Calculated properties

Calculations on MgZnLa4N4 (Cmmm) with PET-OMAD-S (machine-learned potential) (remark: doubtful: the cell and its end members may not have kept one structure) yield an energy of mixing from MgLa2N2 and ZnLa2N2 in the I4/mmm structure of 13.24 meV/atom.